## Fe2 Mn3 Pt1 in P3m1
OFR2 results
remark: not the ground state; doubtful: it includes the strain energy of another functional's geometry
E_f: 0.22 eV atom⁻¹